DFT results

* A15 Ta<sub>3</sub>Sn, Bi<sub>Ta</sub> defect, 1/24 substitution: v2-sregTM density of states within about 0.4 eV of the Fermi level 0.767 states/eV per atom